Formula  Symmetry  System  Method  Phonon thermal conductivity along c at 300 K from Boltzmann transport calculations with the HSE06 hybrid functional [W/mK]
chalcopyrite magnesium silicon arsenide  -  temperature: 300  HSE06  19.94
orthorhombic In₅As₃S₃  No. 25  temperature: 300  HSE06  5.78
monoclinic Ag₂Al₂SeS₃  No. 5  temperature: 300  HSE06  1.38
HgCdTe2  P-4m2  temperature: 300  HSE06  1.47
tetragonal CuAl₃As₂Se₂  No. 115  temperature: 300  HSE06  5.25
orthorhombic Zn₂SiO₅  No. 44  temperature: 300  HSE06  10.00
Ba2Sc2O5  Ima2  temperature: 300  HSE06  3.44
tetragonal NdZnSbO  No. 129  temperature: 300, grain: 20  HSE06  2.05